Simulation summary

- WVSiGe (space group Pmm2, orthorhombic): PET-OMAD-S (machine-learned potential) K_0 191 GPa
- Zr6Ta3IrRh2 (space group Cmmm, orthorhombic): PBEsol K_0 164 GPa